InGaZnO4 (R3m) containing 1.4×10²¹ cm⁻³ of Ge_Ga defects (11.1% of Ga sites), host crystal with unmixed Ga and Zn layers at its undoped r2SCAN lattice constants, regularly spaced neutral dopants, without spin-orbit effects by HSE06 on r²SCAN geometries (remark: this method missed its lab check) → calculated Eg(charged) − Eg(neutral) for the undoped host with as many extra electrons in jellium -0.130 eV, shift of the absorption edge to higher energy in the dopant-free host with the same number of extra electrons in jellium 1.257 eV, optical effective mass of the undoped host with the same number of electrons added in a jellium background 0.443 m_0, unscreened plasma energy ħω_p of the undoped host at the same electron density in jellium 2.06 eV
P-4m2 phase of Si3Ge with antimony substituted for 6.25% of its germanium atoms (7.5×10²⁰ dopants per cm³), non-SOC calculation, ordered alloy host at its undoped r2SCAN lattice constants, periodic neutral impurity array by HSE06 on r²SCAN geometries (remark: this method missed its lab check) → calculated Eg(charged) − Eg(neutral) for the undoped host with as many extra electrons in jellium -0.038 eV
3C-SiC:As (F-43m, 1.56% of Si sites, [As] = 7.6×10²⁰ cm⁻³), periodically doped with neutral impurities, r2SCAN cell parameters from before doping, excluding SOC by DFT-r2SCAN (remark: the same calculation in HSE06 missed its lab check) → calculated Eg(charged) − Eg(neutral) for the undoped host with as many extra electrons in jellium -0.006 eV, optical effective mass of the undoped host with the same number of electrons added in a jellium background 0.343 m_0, unscreened plasma energy ħω_p of the undoped host at the same electron density in jellium 1.74 eV
InGaZnO4 (R3m) with Ge on 25% of the In sites (3.1×10²¹ cm⁻³), crystal with Ga and Zn in separate layers, periodic array of neutral dopants, at the undoped r2SCAN lattice, no spin-orbit coupling by LAK on r²SCAN geometries (remark: the same calculation in HSE06 missed its lab check) → calculated Eg(charged) − Eg(neutral) for the undoped host with as many extra electrons in jellium 0.034 eV, shift of the absorption edge to higher energy in the dopant-free host with the same number of extra electrons in jellium 2.003 eV, optical effective mass of the undoped host with the same number of electrons added in a jellium background 0.644 m_0, unscreened plasma energy ħω_p of the undoped host at the same electron density in jellium 2.56 eV